permingeatite (Cu3SbSe4) was studied in DFT (r2SCAN), where its density ρ equals 5.77 g/cm3, its energy relative to competing phases equals -6 meV per atom, its cohesive energy of the solid equals 3.28 eV atom⁻¹ and its density of states at the Fermi level equals 0.25 per eV per atom. When it is measured, the density is 6 g/cm³ (298 K, pycnometric).
Within HSEsol, chalcopyrite-type ZnSiP2 (nonmagnetic calculation) is found to have a formation enthalpy of -0.4 eV atom⁻¹. Measurements on ZnSiP2 (I-42d) find a formation enthalpy of -123.9 kJ/mol.
Tm2AlTe in Cmcm was studied in r2SCAN, harmonic, where its lowest zone-center optical phonon frequency from r2SCAN (imaginary modes shown as negative) equals 48 1/cm, its r2SCAN wavenumber of the highest optical mode at Γ excluding the non-analytical term equals 319 1/cm, its r2SCAN minimum phonon frequency ω_min over cell-doubling modes (< 0 if imaginary) equals 28 1/cm, its r2SCAN imaginary soft-mode frequency (most negative value, 0 if none) equals 0 1/cm, its ω_max (r2SCAN) equals 319 1/cm and its average phonon frequency ⟨ω⟩ calculated with r2SCAN equals 136 1/cm.
K2Sb4O11 in C2/m was studied in an optimally tuned hybrid (PBE-based), where its tuned fraction of short-range exact exchange equals 26.2 % and its Wannier function spread (tuning orbital) equals 0.91 Å².
O vacancy in LaAsO4 in I41/a was studied in the study of a defect (r2SCAN, against HSE06's band edges), where its O vacancy formation energy under O-poor conditions with the Fermi level at mid-gap equals 0.69 eV.
CaZn7(O2)8 in R-3 was studied in r2SCANh, where its density ρ equals 5.24 g/cm3 and its energy relative to competing phases equals 219 meV per atom.
TiNi2O4 in Fd-3m, No. 227 was studied in hybrid DFT (HSE06), where its formation enthalpy equals -2.2 eV atom⁻¹.
Within rev-vdW-DF2, TaHSe in P-3m1, No. 164 is found to have a computed energy gap of 0.0 eV.
The O interstitial in alpha-Ta5Si3 was studied in DFT (r2SCAN), where its binding energy of a single interstitial O atom equals 2.25 eV, its effective volume of one added oxygen atom equals 7.1 Å³ and its O-induced change in net cell magnetic moment (one atom added) equals 0.00 μ_B.
NbAlBr8 in Cmcm, No. 63 was studied in r2SCAN+rVV10, where its formation enthalpy equals -1.1 eV atom⁻¹.
AlHf2 in I4/mcm, No. 140 was studied in DFT (r2SCAN), where its γ (most stable face and termination) equals 1.92 J/m^2.
Within r2SCAN+rVV10, a (001) slab of Te2O3F2 in P-1, No. 2 is found to have a valence band maximum below the vacuum level of 7.5 eV.
Within DFT (r2SCAN), a (0001) slab of GaNi2Sc in P6_3/mmc, No. 194 (nonmagnetic calculation) is found to have a surface energy of 1.6 J/m^2.
Hf5Y3N8 in R-3m, No. 166 was studied in DFT (r2SCAN), where its formation enthalpy equals -2.0 eV atom⁻¹.
CdPdTeO6 in P-31c was studied in hybrid DFT (HSE06), where its computed energy gap equals 3.3 eV.
W5Y36SbO72 in P-1, No. 2 was studied in hybrid DFT (HSE06), where its computed energy gap equals 0.0 eV.
Sr3SbBO3 in P6_3/mmc, No. 194 was studied in DD-r2SCANH with spin-orbit coupling, where its offset of the lowest direct gap above the band gap computed with DD-r²SCANH equals 0.14 eV.
Within hybrid DFT (HSE06), BiCd4O10B3 in Cm, No. 8 is found to have a computed smallest direct gap of 4.23 eV.
Hf4N3 in R-3m, No. 166 was studied in DFT (r2SCAN) (remark: the magnetic order is undecided), where its maximum local moment m_max equals 0.09 μ_B, its magnetisation μ0M equals 0.08 T and its absolute spin polarisation at the Fermi level equals 16 %.
Within r2SCAN+U, LiMnSi2O6 in P-1 is found to have a maximum local moment m_max of 3.31 μ_B, a magnetisation μ0M of 0.00 T and a magnetic energy difference ΔE = E_other − EFM (lowest-energy other order) of -6 meV per magnetic atom.
VSr2O4Br in Pbcm, No. 57 was studied in DD-r2SCANH with spin-orbit coupling, where its computed energy gap equals 6.0 eV.
Within DFT (r2SCAN), a (023) slab of Zr4BN2 in Cmcm, No. 63 (remark: on (023), O next to Zr, H to B and Zr) is found to have an EFS(H2O dissociation, adjacent fragments, r²SCAN) of -2.83 eV.
Within DFT (PBEsol), Heusler SnTiNi2 is found to have a modulus of elasticity in shear of 41 GPa and a tensile modulus of 114 GPa.
SnPt2Gd in P6_3/mmc, No. 194 was studied in DFT (r2SCAN), where its formation enthalpy equals -1.0 eV atom⁻¹.
Within DFT (r2SCAN), U2KO6 in Fm-3m, No. 225 is found to have a specific capacity Q at full Li insertion of 43 mAh/g.
NbZr15O32 in I222, No. 23 was studied in hybrid DFT (HSE06), where its computed energy gap equals 2.2 eV.
Within hybrid DFT (HSE06), GaAs is found to have a computed energy gap of 1.3 eV. As measured, it has a band gap of 1.4 eV (300 K).
NaLiZnO2 in C2/m was studied in DFT (r2SCAN), where its density ρ equals 3.84 g/cm3, its energy relative to competing phases equals 30 meV per atom and its cohesive energy of the solid equals 3.65 eV atom⁻¹.
Within DFT (r2SCAN), a (110) slab of Y2LuO2Se2Br in I4mm, No. 107 is found to have an Ead (intact H2, r2SCAN) of -0.20 eV.
Within r2SCAN, from the Fermi surface, Mo4Nb5Ti2 in C2/m, No. 12 is found to have an average plasma frequency ωp of 5.34 eV.
Ga3Pd7 in C2/m, No. 12 was studied in DFT (r2SCAN), where its volume per atom equals 15 A^3/atom.
Hf2Ba3Se7 in I4/mmm, No. 139 was studied in hybrid DFT (HSE06), where its computed smallest direct gap equals 1.34 eV and its bandgap calculated with spin–orbit coupling (SOC) equals 0.95 eV.